Computed values

Within harmonic transition-state theory on rev-vdW-DF2, *CHCHCHCHCCC → *CCHCHCHCCC + *H over Mo(110) (remark: this method missed its lab check on barriers) is found to have a log10 of the forward rate coefficient in s⁻¹ at 200 °C of 9.8, a log10 of the forward rate coefficient in s⁻¹ at 300 °C of 10.4, a log10 of the forward rate coefficient in s⁻¹ at 400 °C of 10.9 and a common logarithm of the rate constant of the back reaction in s⁻¹ per site, at 300 °C and unit coverages of 5.7.
Within harmonic transition-state theory on optB88-vdW//rev-vdW-DF2, the reaction CH2CHCHCH2* → CH2CHCHCH* + H* on Ru(10-15) (remark: the same calculation in rev-vdW-DF2 missed its lab check on barriers) is found to have a log10 of the forward rate coefficient in s⁻¹ at 200 °C of 3.5, a log10 of the forward rate coefficient in s⁻¹ at 300 °C of 5.1, a log10 of the forward rate coefficient in s⁻¹ at 400 °C of 6.3, a common logarithm of the rate constant of the back reaction in s⁻¹ per site, at 300 °C and unit coverages of 7.6 and a log10 of the reaction probability per incident gas molecule at 300 °C of 0.0.
the reaction CH2CCHCH* + O* → CH2CCHC* + OH* on the Ir(111) surface was studied in harmonic transition-state theory on rev-vdW-DF2 (remark: this method missed its lab check on barriers), where its 200 °C forward rate constant per site at unit coverages, log10(k/s⁻¹) equals 0.1, its 300 °C forward rate constant per site at unit coverages, log10(k/s⁻¹) equals 2.4, its 400 °C forward rate constant per site at unit coverages, log10(k/s⁻¹) equals 4.0 and its common logarithm of the rate constant of the back reaction in s⁻¹ per site, at 300 °C and unit coverages equals 4.5.
*CH3CNHCH3 → *CH3CNHCH2 + *H over Rh(111) was studied in harmonic transition-state theory on r²SCAN+rVV10//rev-vdW-DF2 (remark: the same calculation in rev-vdW-DF2 missed its lab check on barriers; the slab's lower magnetic state isn't used), where its log10 of the forward rate coefficient in s⁻¹ at 200 °C equals 5.5, its log10 of the forward rate coefficient in s⁻¹ at 300 °C equals 6.7, its log10 of the forward rate coefficient in s⁻¹ at 400 °C equals 7.6 and its common logarithm of the rate constant of the back reaction in s⁻¹ per site, at 300 °C and unit coverages equals 5.5.